Simulation summary

Crystal  Symmetry  Case  Theory  Remark  Result
Al2 Ga2 O8 Si1  #12  -  r²SCAN  -  ρ 4.526 g/cm3; mean nearest-neighbour (NN) spacing 1.809 Å; unit cell dimension a 11.98 Å; lattice constant b 2.885 Å; c lattice constant 9.177 Å; β angle of the conventional unit cell 126.0 deg
C1 K3 N4 Na1 Si1  #8  -  GGA-PBEsol  -  calculated E_gap 1.16 eV
EuAg5  F-43m  -  GGA-PBEsol  -  ρ 9.814 g/cm3; mean nearest-neighbour (NN) spacing 2.894 Å; unit cell dimension a 7.763 Å; mean bond length between the Eu site and its 16 nearest neighbours 3.255 Å
Hg1 Pb2 Se2 Te1  #164  -  PET-MAD-S 1.6 (machine-learned potential)  doubtful: the cell is unstable against strain in DFT  elastic stiffness coefficient c11 45.65 GPa; elastic stiffness coefficient c12 60.61 GPa; elastic stiffness coefficient c13 39.69 GPa; elastic stiffness coefficient c33 70.09 GPa; elastic stiffness coefficient c44 -6.64 GPa
Bi2 O7 Si2  #12  -  r²SCAN+D3(BJ)-ATM  -  average electron effective mass 0.70 m_e
Al1 C1 Hf2  #166  -  r²SCAN  -  basal-plane resistivity due to electron-phonon scattering at 300 K 12.78 micro-ohm cm; phonon-induced electrical resistivity in the c direction at 300 K 59.29 micro-ohm cm; λ 0.283; electron mean free path at 300 K 11.25 nm
NaMoO2  R-3m  -  LDA  -  volume 9.9 Å³ per atom
D1a WNi4  -  uniaxially strained by +1.2% along [110]  MEAM (force field)  -  strain energy per atom 0.915 meV per atom; σ_uniaxial (tensile > 0) 2.035 GPa
Al2B3N5  Imm2  at 6 GPa  PET-OMat-S+D3(BJ) (machine-learned potential)  -  mean κ_lat (T = 300 K) 110.4 W m-1 K-1; isotropic average of the lattice thermal conductivity tensor at 300 K in the absence of isotopic disorder 114.4 W m-1 K-1
Hf1 O4 Sn1  #65  -  LDA  -  calculated lowest direct band-gap energy E_dir 2.260 eV
In1 Li2 Pt1  #216  -  AM05  -  E_f -0.52 eV atom⁻¹
KNaO  P4/nmm  -  LDA  -  volume 15.2 Å³ per atom